First-principles data

[GGA-PBEsol] yttrium lutetium copper carbide YLu3Cu4C4 (I-42m): energy of mixing ΔE_mix (reference states: YCuC and LuCuC, both in space group P42/mmc) = 0.966 meV per atom
[r2SCAN+SOC] yttrium lutetium copper carbide YLuCu2C2 (Fmmm): energy of mixing ΔE_mix (reference states: YCuC and LuCuC, both in space group P42/mmc) = 3.730 meV per atom